Relaxed structures from a DFT study of interstitial H near the interface of SiO2 on the polar faces of Al0.25Ga0.75N

They can include metastable forms and reference structures, such as a clean host or a free molecule. Learned potentials proposed many of the starting structures, and made any amorphous part.

A periodic cell (Al20Ga59H7N75O73Si33, charge +1), relaxed in HSE06:
267
Lattice="11.4786 0 0 -0.4415 11.4701 0 0.8757 -0.6175 24.9292" pbc="T T T"
N 2.292 8.838 0.443
N 8.479 7.174 0.492
N 4.614 11.056 0.596
N 9.386 4.153 0.691
N 3.277 5.71 0.724
N 0.138 6.441 0.695
N 5.409 7.926 0.695
N 1.008 3.381 0.83
N 6.226 4.889 0.755
N 10.746 9.557 0.848
N 1.873 0.41 0.869
N 10.355 1.128 0.933
N 7.209 1.903 0.882
N 4.134 2.68 0.944
N 7.77 10.313 0.86
Ga 8.015 5.405 1.245
Ga 1.894 7.04 1.227
Ga 10.277 7.709 1.223
Ga 4.084 9.295 1.21
Ga 6.782 0.081 1.349
Ga 3.736 0.838 1.307
Ga 11.141 4.694 1.324
Ga 7.207 8.505 1.305
Al 1.043 10.062 1.271
Al 0.577 1.643 1.447
Ga 9 2.388 1.403
Ga 2.768 3.942 1.371
Al 5.005 6.169 1.365
Al 9.477 10.849 1.43
Ga 5.898 3.17 1.509
N 8.019 5.455 3.249
N 1.934 7.032 3.217
N 10.26 7.723 3.21
N 4.104 9.224 3.227
N 1.097 9.984 3.196
N 6.767 0.093 3.306
N 3.721 0.852 3.286
N 0.614 1.633 3.313
N 2.779 3.967 3.308
N 11.158 4.691 3.276
N 4.968 6.215 3.285
N 7.146 8.481 3.264
N 9.438 10.79 3.307
N 8.963 2.405 3.352
N 5.898 3.217 3.429
Al 3.18 5.735 3.755
Ga 1.943 0.326 3.865
Ga 10.313 1.12 3.916
Ga 4.107 2.653 3.927
Ga 1.009 3.423 3.92
Ga 9.382 4.209 3.908
Al 6.304 4.989 3.911
Ga 0.143 6.483 3.855
Ga 8.507 7.227 3.888
Al 5.412 7.985 3.857
Al 2.378 8.763 3.866
Ga 10.779 9.502 3.851
Ga 7.655 10.28 3.899
Ga 4.569 11.022 3.914
Ga 7.201 1.878 3.967
H 4.103 5.504 5.668
N 3.097 5.659 5.693
N 1.942 0.338 5.816
N 6.322 5.004 5.834
N 0.204 6.448 5.838
N 5.449 8.057 5.794
N 2.424 8.734 5.801
N 10.787 9.513 5.805
N 10.313 1.111 5.855
N 7.184 1.86 5.907
N 4.109 2.657 5.877
N 0.962 3.415 5.858
N 9.45 4.211 5.861
N 8.535 7.255 5.853
N 7.638 10.342 5.864
N 4.605 11.013 5.885
Al 11.189 4.693 6.444
Al 1.928 7.005 6.41
Ga 9.45 10.788 6.443
Al 6.768 0.104 6.484
Ga 3.701 0.838 6.473
Ga 0.604 1.6 6.466
Ga 8.984 2.395 6.454
Ga 5.889 3.192 6.502
Ga 2.715 3.866 6.464
Ga 8.143 5.46 6.519
Ga 10.326 7.749 6.457
Ga 7.245 8.575 6.501
Al 4.148 9.273 6.464
Ga 1.066 10.033 6.451
Ga 5.418 6.423 6.726
N 11.199 4.671 8.327
N 1.963 6.962 8.299
N 6.773 0.114 8.38
N 3.684 0.893 8.427
N 0.662 1.578 8.409
N 8.989 2.389 8.372
N 5.876 3.241 8.45
N 2.821 3.924 8.382
N 10.299 7.773 8.403
N 4.198 9.236 8.375
N 1.086 10.093 8.416
N 9.456 10.768 8.379
N 8.049 5.45 8.469
N 7.151 8.489 8.464
N 5.108 6.271 8.578
Al 4.128 2.679 8.948
Ga 0.141 6.464 8.935
Ga 2.398 8.764 8.924
Al 1.97 0.371 9.049
Ga 10.322 1.103 8.974
Ga 7.223 1.913 9.028
Ga 1.036 3.388 9.042
Ga 9.437 4.165 9.02
Ga 3.283 5.687 9.03
Ga 7.679 10.299 9.011
Ga 4.572 11.056 9.032
Ga 8.538 7.248 9.113
Ga 10.795 9.543 9.082
Al 6.36 4.933 9.192
Al 5.447 8.06 9.219
N 4.101 2.734 10.778
N 10.313 1.12 10.871
N 9.45 4.111 10.925
N 0.179 6.491 10.854
N 2.377 8.69 10.856
N 7.713 10.297 10.921
N 2.008 0.393 10.996
N 7.267 1.921 10.973
N 1.005 3.313 10.98
N 3.224 5.731 11.002
N 8.552 7.248 11.047
N 4.543 11.032 11.015
N 6.335 4.931 11.123
N 10.845 9.587 11.076
Al 1.894 6.958 11.196
N 5.361 8.097 11.173
Ga 6.809 0.116 11.521
Ga 3.816 1.009 11.511
Ga 11.213 4.678 11.527
Al 0.561 1.54 11.554
Al 9.039 2.373 11.55
Ga 5.833 3.078 11.598
Ga 2.762 3.897 11.648
Ga 1.193 10.058 11.583
Ga 9.451 10.84 11.559
Ga 8.184 5.413 11.676
Ga 10.355 7.744 11.738
Ga 7.245 8.552 11.702
Al 3.95 9.351 11.677
Ga 4.988 6.222 11.815
O 5.071 1.986 13.032
O 2.682 9.746 13.108
O 11.723 0.938 13.163
O 9.335 2.14 13.236
H 2.816 3.808 13.17
O 6.945 -0.071 13.286
O 11.398 5.165 13.254
H 10.569 7.852 13.256
O 8.716 5.255 13.38
O 7.552 8.925 13.461
O 4.978 6.049 13.632
O 9.091 11.05 13.715
Si 10.313 1.087 13.95
Si 7.508 10.417 14.043
Si 10.101 5.244 14.196
Si 5.204 2.277 14.649
O 3.27 7.699 14.62
Si 3.003 9.28 14.692
O 6.382 3.413 14.771
O 4.39 10.046 14.918
Si 4.132 6.361 14.97
O 3.732 2.722 15.14
O 10.182 4.001 15.214
O 2.993 5.229 15.234
O 10.099 6.554 15.179
O 10.643 1.459 15.481
O 5.607 1.015 15.554
O 6.922 10.485 15.558
O 1.163 3.229 15.688
Si 2.691 3.751 15.825
O 1.88 9.545 15.82
O 7.754 5.589 15.884
Si 5.375 10.919 15.858
Si 11.078 2.949 16.013
Si 7.122 4.078 16.065
O 5.034 6.582 16.335
Si 8.946 6.665 16.29
O 8.638 8.259 16.526
O 10.917 9.648 16.648
O 8.14 3.018 16.732
O 5.924 4.275 17.139
Si 0.962 9.389 17.166
O 2.978 3.796 17.389
Si 9.472 9.386 17.356
O 4.895 10.576 17.35
O 10.622 3.051 17.572
O 8.61 10.735 17.633
Si 5.583 5.766 17.664
O 9.459 6.169 17.743
O 1.075 7.933 17.915
Si 9.067 2.964 18.072
O 1.426 10.535 18.235
O 6.915 6.275 18.488
O 4.385 5.637 18.728
Si 3.127 4.612 18.751
Si 5.376 -0.457 18.906
O 8.873 1.585 18.864
Si 8.422 5.771 18.921
O 9.879 8.91 18.853
Si 8.472 0.035 18.959
O 1.823 5.54 18.98
O 4.491 0.89 19.116
O 8.576 4.16 19.064
O 6.902 -0.077 19.176
Si 1.376 7.064 19.277
Si 1.683 -0.374 19.758
O 3.389 3.43 19.807
O 4.449 9.728 19.787
O 2.101 1.173 19.959
O 2.601 7.81 20.018
Si 3.582 1.852 20.069
Si 9.953 9.84 20.186
O 11.193 10.863 20.191
O 8.899 6.489 20.283
O 11.571 6.891 20.273
O 8.663 10.789 20.269
Si 3.266 9.106 20.709
O 2.146 10.265 20.804
Si 10.176 7.126 21.048
O 10.03 8.716 21.324
O 4.33 1.891 21.498
O 5.793 -0.247 22.092
O 3.635 8.666 22.238
Si 5.235 1.161 22.589
O 10.088 6.463 22.562
O 5.349 4.205 23.231
O 6.137 8.637 23.179
O 11.467 4.272 23.291
O 1.557 7.309 23.252
O 6.418 1.944 23.383
O 10.187 1.914 23.396
O 8.77 4.107 23.399
O 2.748 4.703 23.351
O 7.387 6.253 23.405
O 1.537 0.873 23.519
Si 2.696 8.381 23.542
Ga 6.015 10.377 23.523
O 8.199 -0.563 23.602
O 4.667 6.616 23.554
O 8.715 8.325 23.584
O 4.121 0.645 23.732
Ga 7.008 3.716 23.72
Ga 1.18 5.569 23.662
Si 8.945 6.74 23.674
O 1.997 9.858 23.685
O 10.329 10.337 23.651
Si 10.197 3.458 23.8
Si 4.198 5.081 23.843
Si 6.142 7.234 23.843
Ga 11.268 0.585 23.875
Si 2.711 -0.06 24.037
Si 8.855 9.848 24.017
H 1.891 2.734 24.736
H 8.044 1.259 24.787
H 11.567 9.042 24.758
H 5.139 2.084 24.863

A periodic cell (Al20Ga59H7N75O73Si33, net moment 1 μB), relaxed in HSE06:
267
Lattice="11.4786 0 0 -0.4415 11.4701 0 0.8757 -0.6175 24.9292" pbc="T T T"
N 2.281 8.837 0.429
N 8.469 7.172 0.483
N 4.606 11.048 0.593
N 9.376 4.149 0.679
N 6.216 4.885 0.747
N 3.267 5.702 0.708
N 0.124 6.436 0.678
N 5.398 7.917 0.69
N 0.994 3.373 0.814
N 10.736 9.556 0.839
N 7.76 10.309 0.849
N 1.863 0.404 0.859
N 10.344 1.123 0.926
N 7.201 1.896 0.877
N 4.131 2.667 0.928
Ga 8.007 5.403 1.247
Ga 1.88 7.035 1.218
Ga 10.267 7.707 1.221
Ga 4.075 9.285 1.216
Ga 3.728 0.83 1.312
Ga 11.132 4.69 1.322
Ga 7.196 8.5 1.308
Al 1.033 10.057 1.273
Ga 6.773 0.076 1.356
Al 0.567 1.638 1.446
Ga 8.99 2.386 1.405
Ga 2.76 3.928 1.353
Al 4.992 6.16 1.375
Al 9.465 10.844 1.432
Ga 5.89 3.166 1.509
N 8.013 5.451 3.236
N 1.915 7.031 3.182
N 10.244 7.723 3.199
N 4.092 9.214 3.223
N 1.085 9.98 3.192
N 6.756 0.085 3.306
N 3.714 0.842 3.283
N 0.602 1.625 3.306
N 8.954 2.401 3.348
N 2.77 3.942 3.275
N 11.149 4.686 3.269
N 4.953 6.202 3.291
N 7.135 8.476 3.255
N 9.425 10.786 3.304
N 5.891 3.21 3.421
Al 3.153 5.714 3.759
Ga 1.934 0.322 3.866
Ga 10.303 1.115 3.919
Ga 4.1 2.651 3.925
Ga 1.004 3.419 3.921
Ga 9.372 4.207 3.914
Al 6.3 4.981 3.933
Ga 0.127 6.482 3.855
Ga 8.492 7.222 3.892
Al 5.405 7.973 3.878
Al 2.364 8.749 3.859
Ga 10.766 9.497 3.852
Ga 7.642 10.269 3.91
Ga 4.559 11.008 3.92
Ga 7.191 1.873 3.972
N 2.775 5.628 5.584
N 1.937 0.336 5.814
N 6.407 4.972 5.826
N 0.09 6.467 5.834
N 8.509 7.26 5.85
N 5.47 8.065 5.787
N 2.398 8.72 5.793
N 10.773 9.52 5.804
N 10.301 1.105 5.853
N 7.176 1.846 5.908
N 4.106 2.66 5.87
N 0.939 3.39 5.854
N 9.453 4.197 5.86
N 7.633 10.336 5.868
N 4.591 11.001 5.888
H 3.697 5.907 6.012
Ga 2.706 3.887 6.435
Al 11.178 4.686 6.435
Al 1.806 7.003 6.394
Ga 1.059 10.031 6.441
Ga 9.435 10.789 6.443
Al 6.76 0.093 6.482
Ga 3.699 0.842 6.467
Ga 0.592 1.595 6.461
Ga 8.974 2.393 6.451
Ga 5.893 3.21 6.493
Ga 8.145 5.458 6.523
Ga 10.271 7.764 6.46
Ga 7.209 8.557 6.504
Al 4.148 9.235 6.455
Ga 5.306 6.326 6.697
N 11.207 4.669 8.323
N 1.952 6.962 8.293
N 6.775 0.114 8.38
N 3.687 0.896 8.425
N 0.665 1.581 8.407
N 8.993 2.389 8.373
N 2.833 3.933 8.365
N 10.294 7.779 8.409
N 4.204 9.23 8.373
N 1.087 10.094 8.409
N 9.46 10.776 8.382
N 5.888 3.246 8.45
N 8.077 5.447 8.48
N 7.166 8.504 8.473
N 5.18 6.282 8.659
Al 4.138 2.69 8.932
Ga 0.136 6.463 8.928
Ga 2.404 8.76 8.903
Al 1.971 0.373 9.032
Ga 10.327 1.109 8.969
Ga 7.223 1.915 9.02
Ga 1.054 3.397 9.026
Ga 9.449 4.164 9.02
Ga 3.336 5.703 8.988
Ga 7.684 10.302 9.008
Ga 4.574 11.049 9.017
Ga 8.535 7.249 9.117
Ga 10.796 9.544 9.07
Al 6.386 4.941 9.204
Al 5.47 8.055 9.22
N 4.111 2.733 10.77
N 2.384 8.692 10.842
N 10.32 1.123 10.871
N 9.462 4.109 10.93
N 0.182 6.49 10.851
N 7.718 10.299 10.925
N 2.007 0.39 10.984
N 7.276 1.916 10.97
N 1.018 3.315 10.971
N 3.235 5.731 10.986
N 4.547 11.031 11.008
N 6.354 4.919 11.146
N 8.558 7.247 11.058
N 10.847 9.586 11.07
Al 1.905 6.954 11.154
N 5.371 8.109 11.189
Ga 6.811 0.116 11.517
Ga 3.813 1.005 11.471
Al 0.569 1.546 11.545
Al 9.044 2.373 11.547
Ga 11.226 4.677 11.52
Ga 9.457 10.841 11.538
Ga 5.843 3.076 11.595
Ga 2.775 3.906 11.631
Ga 1.196 10.051 11.552
Ga 8.195 5.409 11.681
Ga 10.362 7.743 11.733
Ga 7.251 8.553 11.706
Al 3.958 9.348 11.668
Ga 4.998 6.224 11.796
O 5.093 1.997 13.035
O 2.699 9.732 13.107
O 11.733 0.96 13.162
O 9.337 2.146 13.238
H 2.828 3.809 13.156
O 6.951 -0.073 13.285
O 11.411 5.154 13.256
H 10.588 7.853 13.25
O 8.729 5.259 13.39
O 7.573 8.929 13.466
O 4.98 6.063 13.625
O 9.102 11.059 13.724
Si 10.32 1.095 13.944
Si 7.522 10.423 14.039
Si 10.117 5.245 14.195
Si 5.221 2.282 14.644
O 3.281 7.704 14.66
Si 3.013 9.283 14.689
O 6.394 3.422 14.782
O 4.394 10.059 14.926
Si 4.146 6.362 14.967
O 3.747 2.721 15.144
O 10.197 4.011 15.228
O 3.006 5.23 15.235
O 10.115 6.556 15.182
O 10.652 1.464 15.479
O 5.626 1.025 15.559
O 6.935 10.489 15.556
O 1.178 3.227 15.692
Si 2.706 3.751 15.82
O 1.881 9.556 15.811
O 7.768 5.589 15.896
Si 5.39 10.927 15.854
Si 11.092 2.95 16.012
Si 7.138 4.077 16.073
O 5.055 6.569 16.335
Si 8.961 6.665 16.29
O 8.645 8.258 16.528
O 10.918 9.655 16.647
O 8.158 3.014 16.736
O 5.947 4.268 17.158
Si 0.966 9.395 17.156
O 2.994 3.798 17.386
Si 9.474 9.389 17.355
O 4.918 10.581 17.351
O 10.64 3.046 17.576
O 8.61 10.735 17.637
Si 5.599 5.762 17.667
O 9.475 6.173 17.745
O 1.076 7.939 17.908
Si 9.085 2.963 18.074
O 1.431 10.54 18.225
O 6.928 6.277 18.493
Si 3.138 4.616 18.747
O 4.398 5.638 18.73
Si 5.384 -0.451 18.904
O 8.888 1.585 18.87
Si 8.437 5.773 18.922
O 9.883 8.912 18.851
Si 8.479 0.037 18.965
O 1.833 5.547 18.968
O 4.494 0.894 19.104
O 8.595 4.162 19.064
O 6.907 -0.065 19.187
Si 1.382 7.069 19.269
Si 1.688 -0.37 19.748
O 3.393 3.433 19.803
O 4.454 9.733 19.783
O 2.104 1.178 19.945
O 2.607 7.818 20.004
Si 3.586 1.855 20.062
Si 9.962 9.841 20.185
O 11.197 10.869 20.178
O 8.91 6.494 20.282
O 11.579 6.888 20.268
O 8.669 10.786 20.271
Si 3.271 9.111 20.706
O 2.15 10.27 20.793
Si 10.188 7.125 21.052
O 10.052 8.717 21.32
O 4.336 1.886 21.486
O 5.784 -0.259 22.093
O 3.632 8.665 22.231
Si 5.23 1.153 22.586
O 10.088 6.463 22.561
O 5.342 4.199 23.215
O 1.555 7.304 23.233
O 6.133 8.631 23.175
O 11.456 4.269 23.272
O 2.743 4.703 23.331
O 6.413 1.939 23.371
O 10.185 1.911 23.379
O 8.759 4.096 23.381
O 7.384 6.253 23.396
O 1.527 0.865 23.505
O 4.663 6.61 23.54
Si 2.689 8.379 23.538
Ga 6.005 10.369 23.533
O 8.188 -0.567 23.587
O 8.714 8.327 23.564
O 10.317 10.339 23.634
O 4.107 0.644 23.718
Ga 6.999 3.715 23.723
Ga 1.172 5.563 23.657
Si 8.939 6.744 23.672
O 1.989 9.857 23.663
Si 10.188 3.455 23.791
Si 4.192 5.076 23.834
Si 6.135 7.228 23.843
Ga 11.259 0.583 23.876
Si 2.701 -0.065 24.03
Si 8.846 9.848 24.011
H 1.869 2.722 24.72
H 11.557 9.043 24.75
H 8.036 1.249 24.783
H 5.144 2.065 24.849

A periodic cell (Al20Ga59H7N75O73Si33, net moment 1 μB), relaxed in HSE06:
267
Lattice="11.4786 0 0 -0.4415 11.4701 0 0.8757 -0.6175 24.9292" pbc="T T T"
N 2.3 8.837 0.442
N 8.493 7.176 0.49
N 4.627 11.068 0.586
N 9.404 4.154 0.686
N 6.244 4.885 0.739
N 3.295 5.714 0.716
N 0.155 6.441 0.702
N 5.422 7.931 0.685
N 1.885 0.409 0.875
N 10.374 1.132 0.94
N 7.226 1.901 0.875
N 1.038 3.391 0.86
N 10.759 9.561 0.853
N 7.785 10.318 0.855
N 4.134 2.695 0.959
Ga 8.03 5.404 1.249
Ga 10.292 7.71 1.234
Ga 4.095 9.304 1.201
Ga 3.748 0.847 1.317
Ga 11.155 4.695 1.34
Ga 1.916 7.029 1.253
Ga 7.216 8.508 1.311
Al 1.057 10.06 1.289
Ga 6.795 0.082 1.355
Ga 9.014 2.392 1.411
Ga 2.791 3.976 1.434
Al 5.024 6.166 1.363
Al 9.489 10.852 1.442
Al 0.596 1.652 1.464
Ga 5.91 3.168 1.502
N 8.041 5.447 3.24
N 1.947 7.008 3.23
N 10.269 7.721 3.213
N 4.112 9.254 3.193
N 1.109 9.979 3.207
N 6.779 0.09 3.304
N 3.728 0.862 3.289
N 0.631 1.644 3.326
N 11.169 4.688 3.286
N 5.027 6.2 3.254
N 7.152 8.482 3.26
N 9.446 10.793 3.314
N 8.977 2.405 3.353
N 5.914 3.203 3.414
N 2.812 4.01 3.367
Ga 1.954 0.326 3.875
Ga 10.328 1.123 3.926
Ga 4.123 2.663 3.946
Ga 1.035 3.44 3.944
Ga 9.394 4.209 3.924
Al 6.327 4.972 3.915
Al 3.269 5.773 3.906
Ga 0.157 6.481 3.868
Ga 8.508 7.222 3.891
Al 5.404 7.983 3.859
Al 2.399 8.746 3.876
Ga 10.787 9.499 3.86
Ga 7.66 10.27 3.913
Ga 4.577 11.029 3.913
Ga 7.214 1.872 3.968
H 3.7 7.516 4.76
N 1.939 0.344 5.822
N 6.329 4.974 5.814
N 3.232 5.744 5.83
N 0.187 6.453 5.847
N 8.528 7.246 5.846
N 5.431 8.031 5.794
N 2.395 8.75 5.829
N 10.774 9.514 5.809
N 10.32 1.114 5.862
N 7.193 1.84 5.903
N 4.117 2.648 5.886
N 0.995 3.444 5.876
N 9.443 4.216 5.871
N 7.626 10.311 5.872
N 4.6 11.009 5.882
Al 11.184 4.697 6.449
Al 1.923 6.98 6.43
Ga 9.432 10.784 6.443
Al 6.767 0.088 6.48
Ga 3.701 0.84 6.475
Ga 0.616 1.624 6.467
Ga 8.983 2.399 6.452
Ga 5.899 3.187 6.484
Ga 2.779 3.946 6.458
Ga 8.083 5.465 6.513
Ga 5.021 6.242 6.51
Ga 10.307 7.744 6.455
Ga 7.193 8.512 6.5
Al 4.148 9.262 6.458
Ga 1.045 10.044 6.457
N 11.184 4.668 8.333
N 1.93 6.962 8.33
N 6.761 0.108 8.376
N 3.674 0.885 8.431
N 0.65 1.579 8.411
N 8.979 2.385 8.371
N 5.867 3.229 8.439
N 2.811 3.917 8.392
N 10.278 7.772 8.402
N 4.181 9.233 8.367
N 1.065 10.097 8.421
N 9.44 10.768 8.38
N 8.037 5.445 8.465
N 5.064 6.246 8.498
N 7.138 8.483 8.463
Al 4.119 2.676 8.936
Ga 0.116 6.462 8.935
Ga 2.382 8.764 8.91
Al 1.956 0.372 9.041
Ga 10.311 1.102 8.965
Ga 7.21 1.91 9.015
Ga 1.032 3.391 9.031
Ga 9.417 4.165 9.011
Ga 3.279 5.682 9.026
Ga 7.66 10.285 8.998
Ga 4.564 11.043 9.022
Al 6.323 4.951 9.134
Ga 8.517 7.239 9.101
Al 5.426 8.009 9.149
Ga 10.776 9.538 9.071
N 4.088 2.725 10.773
N 2.36 8.69 10.845
N 10.3 1.117 10.867
N 9.434 4.106 10.922
N 0.155 6.488 10.857
N 7.695 10.293 10.914
N 1.991 0.388 10.992
N 7.255 1.915 10.964
N 0.991 3.309 10.976
N 3.204 5.723 11.009
N 8.536 7.243 11.041
N 4.532 11.023 11.01
N 6.315 4.931 11.095
N 5.344 8.079 11.139
N 10.826 9.58 11.07
Al 1.877 6.954 11.16
Ga 6.795 0.114 11.512
Ga 3.8 0.998 11.484
Al 0.547 1.539 11.546
Al 9.023 2.369 11.541
Ga 11.197 4.673 11.515
Ga 9.433 10.833 11.533
Ga 5.822 3.081 11.571
Ga 2.748 3.891 11.641
Ga 1.175 10.05 11.556
Ga 8.162 5.407 11.657
Ga 10.333 7.738 11.732
Ga 7.22 8.543 11.677
Al 3.942 9.334 11.651
Ga 4.973 6.217 11.794
O 5.078 1.998 13.03
O 2.693 9.723 13.105
O 11.712 0.945 13.16
O 9.317 2.136 13.231
H 2.801 3.781 13.165
O 6.936 -0.068 13.281
O 11.38 5.146 13.251
H 10.543 7.852 13.251
O 8.694 5.254 13.373
O 7.527 8.922 13.443
O 4.974 6.055 13.621
O 9.08 11.044 13.716
Si 10.298 1.083 13.939
Si 7.498 10.414 14.028
Si 10.081 5.237 14.183
Si 5.206 2.276 14.64
O 3.275 7.695 14.655
Si 3.006 9.275 14.686
O 6.378 3.417 14.781
O 4.386 10.05 14.926
Si 4.14 6.354 14.965
O 3.732 2.712 15.145
O 10.166 4.001 15.215
O 3 5.222 15.233
O 10.088 6.547 15.171
O 10.633 1.458 15.472
O 6.922 10.48 15.549
O 5.613 1.018 15.554
O 1.159 3.229 15.68
Si 2.69 3.744 15.817
O 1.876 9.548 15.81
O 7.751 5.581 15.896
Si 5.379 10.922 15.854
Si 11.072 2.947 16
Si 7.123 4.068 16.073
O 5.048 6.562 16.332
Si 8.945 6.659 16.288
O 8.636 8.254 16.526
O 10.916 9.646 16.647
O 8.142 3.006 16.736
O 5.933 4.26 17.159
Si 0.965 9.389 17.158
O 2.972 3.79 17.385
Si 9.47 9.383 17.353
O 4.908 10.579 17.351
O 10.627 3.046 17.565
O 8.608 10.731 17.633
Si 5.59 5.756 17.667
O 9.464 6.168 17.741
O 1.078 7.935 17.91
Si 9.074 2.959 18.07
O 1.43 10.535 18.226
O 6.919 6.27 18.494
Si 3.128 4.607 18.745
O 4.386 5.631 18.725
O 9.878 8.907 18.85
Si 5.382 -0.458 18.907
O 8.883 1.581 18.867
Si 8.43 5.769 18.922
Si 8.477 0.033 18.961
O 1.826 5.539 18.973
O 4.496 0.889 19.113
O 8.587 4.157 19.062
O 6.906 -0.074 19.182
Si 1.382 7.064 19.272
Si 1.688 -0.378 19.75
O 3.391 3.425 19.802
O 4.453 9.727 19.786
O 2.107 1.169 19.956
O 2.61 7.807 20.008
Si 3.588 1.849 20.071
Si 9.959 9.837 20.183
O 11.196 10.863 20.177
O 8.909 6.487 20.28
O 11.577 6.891 20.267
O 8.668 10.784 20.268
Si 3.272 9.101 20.71
O 2.147 10.257 20.795
Si 10.186 7.123 21.051
O 10.044 8.714 21.319
O 4.338 1.888 21.496
O 5.794 -0.249 22.095
O 3.638 8.658 22.235
Si 5.244 1.162 22.594
O 10.097 6.463 22.56
O 5.362 4.202 23.224
O 6.148 8.641 23.17
O 11.479 4.282 23.285
O 2.764 4.708 23.342
O 1.561 7.313 23.251
O 6.435 1.944 23.371
O 10.214 1.917 23.387
O 8.785 4.099 23.384
O 7.404 6.259 23.398
O 1.553 0.878 23.523
O 4.684 6.614 23.545
Ga 6.03 10.38 23.528
O 8.215 -0.564 23.584
O 8.735 8.332 23.576
Si 2.703 8.381 23.55
O 10.345 10.345 23.645
O 4.13 0.658 23.737
Ga 7.023 3.715 23.721
Ga 1.198 5.57 23.677
Si 8.958 6.747 23.679
O 2.017 9.867 23.675
Si 10.214 3.461 23.798
Si 4.213 5.08 23.844
Si 6.156 7.238 23.84
Ga 11.286 0.59 23.889
Si 2.725 -0.056 24.046
Si 8.872 9.854 24.017
H 8.067 1.253 24.781
H 1.943 2.751 24.766
H 11.582 9.045 24.763
H 5.101 2.114 24.875
